DFT results

HSE06 predicts that the (110) surface plane of Y2ZnIn (No. 123) (thickness t = 12.7 Å) has a density of states within about 0.2 eV of the Fermi level of 0.743 states/eV per atom. r²SCAN+rVV10 gives Sc2MnRh3 (Cmmm) a volume of 15.5 Å³/atom. GGA-PBEsol gives the (010) surface of CoPdNi3 (Cm) (5.1 Å film) a work function of 4.60 eV. PET-MAD-S 1.6 (machine-learned potential) gives the (101) surface plane of Sr4Ca3 (No. 139) (thickness t = 9.1 Å) a surface energy of 0.47 J/m2. HSE06 predicts that a neutral Sb-on-Al antisite in InGa2AlSb4 (I-4) (32-atom cell) has a calculated gap between filled and empty levels of 0.000 eV. PET-OMat-S (machine-learned potential) predicts that Ga substituting for Cu in CuCr2Se4 (No. 141) (1/4 substitution) has a substitution energy of -0.79 eV. r²SCAN+SOC predicts that a neutral Y vacancy defect in YCuSi (No. 129) (supercell size: 24 atoms, reference: pure elements) has a formation energy of 3.82 eV. r²SCAN-L predicts that a free-standing 2D crystal of BiInTe3 (No. 11) (N = 2 layers) has an ionization energy of 5.15 eV. PET-OMat-S (machine-learned potential) predicts that CoCu2 (No. 187) has a lowest optical phonon at the zone centre (negative if imaginary) of 54.29 cm⁻¹. GGA-PBEsol predicts that a neutral C vacancy (next to 3 Nb and 3 V) in Nb4VC2N3 (P3m1) (40-atom cell) has a density of states within about 0.4 eV of the Fermi level of 0.459 states/eV per atom. r²SCAN gives the (100) surface plane of BeTl2SiTe4 (No. 121) (thickness t = 8.3 Å) a calculated smallest direct gap of 0.852 eV. HSE06+D3 predicts that a free-standing 2D crystal of HfZr4Se10 (No. 12) (thickness 1 layer) has an electron affinity of 4.96 eV.